DFT results

the reaction HMe-amd* → Me-amd* + H* on Sc/Si-terminated ScSi(010) (axes c < a < b) (HMe-amd: N,N'-dimethylacetamidine, Me-amd: N,N'-dimethylacetamidinate) was studied in harmonic transition-state theory on RPBE//rev-vdW-DF2 (remark: the program warned about an electronic state), where its log10 of the forward rate constant in s⁻¹ (200 °C) equals 10.6, its log10 of the forward rate constant in s⁻¹ (300 °C) equals 11.2, its log10 of the forward rate constant in s⁻¹ (400 °C) equals 11.6, its log10 of the backward rate constant in s⁻¹ (300 °C, per site at unit coverages) equals -2.3 and its log10 of the reaction probability per collision from the gas (300 °C) equals -2.7.

Within harmonic transition-state theory on optB88-vdW//rev-vdW-DF2, the Cl-transfer step from adsorbed SiH2Cl to the Rh(211) surface, SiH2Cl* → SiH2* + Cl* (remark: the same calculation in rev-vdW-DF2 missed its lab check on barriers; a bond is so stretched that an adsorbate may be little more than its pieces) is found to have a log10 of the forward rate constant in s⁻¹ (200 °C) of 11.9, a log10 of the forward rate constant in s⁻¹ (300 °C) of 12.0 and a log10 of the forward rate constant in s⁻¹ (400 °C) of 12.0.

Within harmonic transition-state theory on rev-vdW-DF2, the reaction CH3C(C)CHC(C)CH* → CH3C(C)CHC(C)C* + H* on Ru(0001) (remark: this method missed its lab check on barriers) is found to have a log10 of the forward rate constant in s⁻¹ (200 °C) of 8.3, a log10 of the forward rate constant in s⁻¹ (300 °C) of 9.1, a log10 of the forward rate constant in s⁻¹ (400 °C) of 9.7 and a log10 of the backward rate constant in s⁻¹ (300 °C, per site at unit coverages) of 8.2.

dissociation of adsorbed AlH2F into AlH2* and F* on Al-terminated Al3Ti(110) was studied in harmonic transition-state theory on RPBE//rev-vdW-DF2, where its log10 of the forward rate constant in s⁻¹ (200 °C) equals 7.6, its log10 of the forward rate constant in s⁻¹ (300 °C) equals 8.5, its log10 of the forward rate constant in s⁻¹ (400 °C) equals 9.2, its log10 of the backward rate constant in s⁻¹ (300 °C, per site at unit coverages) equals 11.6 and its log10 of the reaction probability per collision from the gas (300 °C) equals 0.0.

AlF3* → AlF2* + F* on Al/Ir-terminated IrAl(110) was studied in harmonic transition-state theory on RPBE//rev-vdW-DF2, where its log10 of the forward rate constant in s⁻¹ (200 °C) equals 5.6, its log10 of the forward rate constant in s⁻¹ (300 °C) equals 7.0, its log10 of the forward rate constant in s⁻¹ (400 °C) equals 7.9, its log10 of the backward rate constant in s⁻¹ (300 °C, per site at unit coverages) equals 11.2 and its log10 of the reaction probability per collision from the gas (300 °C) equals 0.0.

the carbon-depositing step CH2CC(C)CHCHC* → CH2CCCHCHC* + C* on mixed nickel/silicon-terminated NiSi(111) was studied in harmonic transition-state theory on optB88-vdW//rev-vdW-DF2 (remark: the same calculation in rev-vdW-DF2 missed its lab check on barriers), where its log10 of the forward rate constant in s⁻¹ (200 °C) equals -3.6, its log10 of the forward rate constant in s⁻¹ (300 °C) equals -0.8 and its log10 of the forward rate constant in s⁻¹ (400 °C) equals 1.2.

SiH2N(CH3)2* dissociation to N(CH3)2* + SiH2* on CoSi2(111)-Si was studied in harmonic transition-state theory on r²SCAN+rVV10//rev-vdW-DF2 (remark: the same calculation in rev-vdW-DF2 missed its lab check on barriers), where its log10 of the forward rate constant in s⁻¹ (200 °C) equals 5.4, its log10 of the forward rate constant in s⁻¹ (300 °C) equals 6.8, its log10 of the forward rate constant in s⁻¹ (400 °C) equals 7.8 and its log10 of the backward rate constant in s⁻¹ (300 °C, per site at unit coverages) equals 8.2.

Within harmonic transition-state theory on rev-vdW-DF2, the H-transfer step from adsorbed CHCCH to the Mo(111) surface, CHCCH* → CHCC* + H* (remark: this method missed its lab check on barriers) is found to have a log10 of the forward rate constant in s⁻¹ (200 °C) of 7.8, a log10 of the forward rate constant in s⁻¹ (300 °C) of 8.8, a log10 of the forward rate constant in s⁻¹ (400 °C) of 9.5 and a log10 of the backward rate constant in s⁻¹ (300 °C, per site at unit coverages) of 5.0.

Within harmonic transition-state theory on optB88-vdW//rev-vdW-DF2, the dissociation of adsorbed TiHNCl into adsorbed TiHCl and adsorbed N on the N/Ti-terminated (100) surface of TiN (remark: the same calculation in rev-vdW-DF2 missed its lab check on barriers) is found to have a log10 of the forward rate constant in s⁻¹ (200 °C) of -19.6, a log10 of the forward rate constant in s⁻¹ (300 °C) of -14.0, a log10 of the forward rate constant in s⁻¹ (400 °C) of -10.0 and a log10 of the backward rate constant in s⁻¹ (300 °C, per site at unit coverages) of 11.2.

Within harmonic transition-state theory on optB88-vdW//rev-vdW-DF2, the reaction Ta(N(CH3)2)2* → Ta(CH3NCH2)(N(CH3)2)* + H* on Si-terminated TaSi2(10-12) (remark: the same calculation in rev-vdW-DF2 missed its lab check on barriers; the barrier may be too low, as DFT didn't follow the whole path) is found to have a log10 of the forward rate constant in s⁻¹ (200 °C) of 0.2, a log10 of the forward rate constant in s⁻¹ (300 °C) of 2.4, a log10 of the forward rate constant in s⁻¹ (400 °C) of 3.9 and a log10 of the backward rate constant in s⁻¹ (300 °C, per site at unit coverages) of 2.7.

Within harmonic transition-state theory on RPBE//rev-vdW-DF2, the surface reaction SiOC(CF3)(CHC(CF3)(O))(ads) → hfac(ads) + Si(ads) on Ir(211) (hfac: hexafluoroacetylacetonate) is found to have a log10 of the forward rate constant in s⁻¹ (200 °C) of 3.9, a log10 of the forward rate constant in s⁻¹ (300 °C) of 5.6, a log10 of the forward rate constant in s⁻¹ (400 °C) of 6.8 and a log10 of the backward rate constant in s⁻¹ (300 °C, per site at unit coverages) of 4.0.

Within harmonic transition-state theory on optB88-vdW//rev-vdW-DF2, the reaction BN* → B* + N* on Al-terminated RuAl(100) (remark: the same calculation in rev-vdW-DF2 missed its lab check on barriers) is found to have a log10 of the forward rate constant in s⁻¹ (200 °C) of -11.4, a log10 of the forward rate constant in s⁻¹ (300 °C) of -7.3, a log10 of the forward rate constant in s⁻¹ (400 °C) of -4.3 and a log10 of the backward rate constant in s⁻¹ (300 °C, per site at unit coverages) of 5.4.

the reaction SiCH3* → CH3* + Si* on Si-terminated C54-TiSi2(111) was studied in harmonic transition-state theory on r²SCAN+rVV10//rev-vdW-DF2 (remark: the same calculation in rev-vdW-DF2 missed its lab check on barriers; the surface itself rearranges), where its log10 of the forward rate constant in s⁻¹ (200 °C) equals -2.0, its log10 of the forward rate constant in s⁻¹ (300 °C) equals 0.6, its log10 of the forward rate constant in s⁻¹ (400 °C) equals 2.4 and its log10 of the backward rate constant in s⁻¹ (300 °C, per site at unit coverages) equals 3.4.

Within harmonic transition-state theory on optB88-vdW//rev-vdW-DF2, the reaction cyclo[CH2CH2CH2CH2CH]* → cyclo[CH2CH2CH2CHCH]* + H* on Si-terminated tetragonal MoSi2(112) (remark: the same calculation in rev-vdW-DF2 missed its lab check on barriers; the barrier may be too low, as DFT didn't follow the whole path) is found to have a log10 of the forward rate constant in s⁻¹ (200 °C) of -3.3, a log10 of the forward rate constant in s⁻¹ (300 °C) of -0.5, a log10 of the forward rate constant in s⁻¹ (400 °C) of 1.6 and a log10 of the backward rate constant in s⁻¹ (300 °C, per site at unit coverages) of 1.1.

Within harmonic transition-state theory on rev-vdW-DF2, Rh(C2H5)Cl2* + H* → RhCl2* + C2H6* on RhAl(110) (Al/Rh termination) (remark: this method missed its lab check on barriers) is found to have a log10 of the forward rate constant in s⁻¹ (200 °C, per site at unit coverages) of 4.8, a log10 of the forward rate constant in s⁻¹ (300 °C, per site at unit coverages) of 6.4, a log10 of the forward rate constant in s⁻¹ (400 °C, per site at unit coverages) of 7.5 and a log10 of the backward rate constant in s⁻¹ (300 °C, per site at unit coverages) of 2.5.

the reaction SiH3CH3* → CH3* + SiH3* on Cu(111) was studied in harmonic transition-state theory on rev-vdW-DF2 (remark: this method missed its lab check on barriers; a lower path, on which other bonds change too, may exist), where its log10 of the forward rate constant in s⁻¹ (200 °C) equals -4.1, its log10 of the forward rate constant in s⁻¹ (300 °C) equals -1.1, its log10 of the forward rate constant in s⁻¹ (400 °C) equals 0.9, its log10 of the backward rate constant in s⁻¹ (300 °C, per site at unit coverages) equals 2.3 and its log10 of the reaction probability per collision from the gas (300 °C) equals -13.5.

the reaction AlH(N(CH3)3)* → Al(N(CH3)3)* + H* on Al-terminated θ-CuAl2(001) was studied in harmonic transition-state theory on rev-vdW-DF2 (remark: this method missed its lab check on barriers; the surface itself rearranges), where its log10 of the forward rate constant in s⁻¹ (200 °C) equals 9.0, its log10 of the forward rate constant in s⁻¹ (300 °C) equals 9.6, its log10 of the forward rate constant in s⁻¹ (400 °C) equals 10.1 and its log10 of the backward rate constant in s⁻¹ (300 °C, per site at unit coverages) equals 10.5.

the step Al(C2H5)2(ad) + [Ni(tmeda)Cl2](ad) → Al(C2H5)2Cl(ad) + [Ni(tmeda)Cl](ad) at the Al/Ni-terminated (110) face of NiAl (tmeda: tetramethylethylenediamine) was studied in harmonic transition-state theory on rev-vdW-DF2 (remark: this method missed its lab check on barriers; further bonds break past the saddle), where its log10 of the forward rate constant in s⁻¹ (200 °C, per site at unit coverages) equals 9.7, its log10 of the forward rate constant in s⁻¹ (300 °C, per site at unit coverages) equals 10.1, its log10 of the forward rate constant in s⁻¹ (400 °C, per site at unit coverages) equals 10.4 and its log10 of the backward rate constant in s⁻¹ (300 °C, per site at unit coverages) equals 1.2.

Within harmonic transition-state theory on r²SCAN+rVV10//rev-vdW-DF2, CH3OH* → CH3O* + H* on Al/Sc-terminated Al3Sc(111) (remark: the same calculation in rev-vdW-DF2 missed its lab check on barriers) is found to have a log10 of the forward rate constant in s⁻¹ (200 °C) of 7.6, a log10 of the forward rate constant in s⁻¹ (300 °C) of 8.5, a log10 of the forward rate constant in s⁻¹ (400 °C) of 9.2, a log10 of the backward rate constant in s⁻¹ (300 °C, per site at unit coverages) of -3.4 and a log10 of the reaction probability per collision from the gas (300 °C) of 0.0.

Ta(CH3O)3(NH)(ads) → Ta(CH3O)3N(ads) + H(ads) on ε-TaN(10-11) (N termination) was studied in harmonic transition-state theory on RPBE//rev-vdW-DF2, where its log10 of the forward rate constant in s⁻¹ (200 °C) equals 6.8, its log10 of the forward rate constant in s⁻¹ (300 °C) equals 8.0, its log10 of the forward rate constant in s⁻¹ (400 °C) equals 8.8 and its log10 of the backward rate constant in s⁻¹ (300 °C, per site at unit coverages) equals -2.5.